crystal	system	method	remark	mean ICOHP of the intact back bonds to Ag before the modification (lifted surface Ag bonded to 3 F of the added atoms) [eV]	mean ICOHP of the intact back bonds to Ag after the modification (lifted surface Ag bonded to 3 F of the added atoms) [eV]
F-covered Ag(100) at a coverage of 24.1 F atoms/nm², starting from the clean surface	in-plane supercell area: 1.33 nm2	r2SCAN+rVV10	a rebuilt layer, which a real surface needn't reach; from a provisional projection	-0.63	-0.56